| Compound | Space group | System | Theory | Result |
|---|---|---|---|---|
| Mg₂WGeO₆ | R3 | - | revPBE | CBM effective mass 4.32 mₑ |
| Mo3VS8 | Imm2 | +1.5% shear strain between [100] and [001] | r2SCAN+D3(BJ) | DOS within ~0.4 eV of E_F 0.226 states/eV per atom; energy difference ΔE with respect to the unstrained lattice 1.028 meV atom⁻¹; shearing stress 1.249 GPa |